Simulation summary

formula, case, method, remark, result
gas-phase protolysis Cu(iPr-amd) + (CH3)3CNH2 → Cu((CH3)3CNH) + HiPr-amd, "HiPr-amd: N,N'-diisopropylacetamidine, iPr-amd: N,N'-diisopropylacetamidinate", PW6B95-D3(BJ)//ωB97X-D3(BJ), the same calculation in ωB97M-V missed its lab check on activation energies; the saddle lies below the separated products, "activation enthalpy at 298 K (from separated reactants, singlet path) -77.6 kJ/mol"
protonolysis reaction Si(OCH3)(OH)3(g) + H2O(g) → Si(OH)4(g) + CH3OH(g), -, PBE0-D3(BJ)//ωB97X-D3(BJ), the same calculation in ωB97M-V missed its lab check on activation energies, "activation enthalpy at 298 K (from separated reactants, singlet path) 68.0 kJ/mol"
abstraction WOF4(g) + SiH3(g) → WOF3(g) + SiH3F(g), -, ωB97M-V//ωB97X-D3(BJ), this method missed its lab check on activation energies; a lower saddle may exist; strong spin-orbit coupling is left out, "activation enthalpy at 298 K (from separated reactants, doublet path) 18.6 kJ/mol"
reaction of ScBr3 with Si2Cl6 to form Sc(SiCl3)Br2 and SiBrCl3 in the gas phase, -, PBE0-D3(BJ)//ωB97X-D3(BJ), not checked against measurements; the saddle lies below the separated products, "activation enthalpy at 298 K (from separated reactants, singlet path) 61.4 kJ/mol"
gas-phase insertion pathway from Sn(CH3)4 + SiHCl to Sn(SiHClCH3)(CH3)3, -, PW6B95-D3(BJ)//ωB97X-D3(BJ), the same calculation in ωB97M-V missed its lab check on activation energies, "activation enthalpy at 298 K (from separated reactants, singlet path) 5.2 kJ/mol"
gas-phase abstraction Mo((CH3)3CN)2(N(CH3)2)2 + H → Mo((CH3)3CN)2(CH3NCH2)(N(CH3)2) + H2, -, r2SCAN-D4//ωB97X-D3(BJ), the same calculation in ωB97M-V missed its lab check on activation energies, "activation enthalpy at 298 K (from separated reactants, doublet path) -21.0 kJ/mol"
protonolysis reaction SiCl2(OCH3)2(g) + CH3OH(g) → SiCl(OCH3)3(g) + HCl(g), -, r2SCAN-D4//ωB97X-D3(BJ), "the same calculation in ωB97M-V missed its lab check on activation energies; part of the path wasn't followed, so the barrier may be higher", "activation enthalpy at 298 K (from separated reactants, singlet path) 54.9 kJ/mol"
gas-phase protolysis RuCp2 + CH3CH2OH → Ru(CH3CH2O)Cp + CpH, -, PBE0-D3(BJ)//ωB97X-D3(BJ), the same calculation in ωB97M-V missed its lab check on activation energies; the saddle lies below the separated products, "activation enthalpy at 298 K (from separated reactants, singlet path) 190.5 kJ/mol"